Computed values

| crystal | symmetry | method | remark | formation energy per atom [eV per atom] |
|---|---|---|---|---|
| Sc4RuNi2Zn | R-3m | DFT-r2SCAN | - | -0.51 |
| HfRh2P2 | P-3m1 | DFT-r2SCAN | - | -1.06 |
| IrTeBr | Pmmn | DFT (LDA) | doubtful: it includes the strain energy of another functional's geometry | -0.38 |
| PtAgF6 | P-31c | DFT-PBEsol | - | -1.26 |
| TaMo2Se4Te2 | P3m1 | r2SCAN+D3(BJ) | - | -0.55 |
| ordered Hg0.5Zn0.5S0.75Te0.25 | Cm | SevenNet-l3i5 (machine-learned potential) | - | -0.39 |
| Al2SnGeO7 | Cm | DFT-HSE06 | - | -2.30 |
| Pt5InGe | P4/mmm | DFT-HSE06 | - | -0.57 |
| Ba3Al2Ge2 | Immm | PET-MAD-S 1.6 (machine-learned potential) | - | -0.61 |
| La2FeRhGe4 | Amm2 | MACE-MPA-0 (machine-learned potential) | - | -0.69 |
| Sr2Cu2GaGe3 | Amm2 | DFT-r2SCAN | - | -0.44 |
| NdOBiS2 | P4/nmm | rev-vdW-DF2 | - | -1.84 |